{"formula": "PdNi3", "sg": "R-3m", "xc": "GGA-PBEsol", "elastic constant C12 [GPa]": 157.4, "elastic constant C13 [GPa]": 133.9, "elastic constant C33 [GPa]": 380.1, "elastic constant C44 [GPa]": 83.37, "largest spin moment on one atom [μB]": 0.711, "Poisson's ratio (Hill average)": 0.313}
{"formula": "CuCo3", "sg": "P4/mmm", "xc": "GGA-PBEsol", "elastic constant C12 [GPa]": 103.2, "elastic constant C13 [GPa]": 182.8, "elastic constant C33 [GPa]": 275.3, "elastic constant C44 [GPa]": 145.7, "largest spin moment on one atom [μB]": 1.651, "Poisson's ratio (Hill average)": 0.311}
{"formula": "VCrMnSi", "sg": "F-43m", "xc": "GGA-PBEsol", "elastic constant C12 [GPa]": 165.4, "elastic constant C44 [GPa]": 141.3, "largest spin moment on one atom [μB]": 1.201, "Poisson's ratio (Hill average)": 0.280, "longitudinal speed of sound in a polycrystal [km/s]": 7.419, "transverse speed of sound in a polycrystal [km/s]": 4.104}
{"formula": "SnFeMn2", "sg": "F-43m", "xc": "GGA-PBEsol", "remark": "doubtful", "elastic constant C12 [GPa]": 126.1, "elastic constant C44 [GPa]": 127.4, "largest spin moment on one atom [μB]": 2.835, "Poisson's ratio (Hill average)": 0.273, "longitudinal speed of sound in a polycrystal [km/s]": 5.407, "transverse speed of sound in a polycrystal [km/s]": 3.020}
{"formula": "CuNi2Co", "sg": "P4/mmm", "xc": "r²SCAN", "elastic constant C12 [GPa]": 73.20, "elastic constant C13 [GPa]": 168.8, "elastic constant C33 [GPa]": 273.5, "elastic constant C44 [GPa]": 133.4, "largest spin moment on one atom [μB]": 2.006, "Poisson's ratio (Hill average)": 0.313}
{"formula": "Cu2NiCo", "sg": "R3m", "xc": "GGA-PBEsol", "elastic constant C12 [GPa]": 141.2, "elastic constant C13 [GPa]": 111.7, "elastic constant C33 [GPa]": 351.3, "elastic constant C44 [GPa]": 68.74, "largest spin moment on one atom [μB]": 1.653, "Poisson's ratio (Hill average)": 0.316}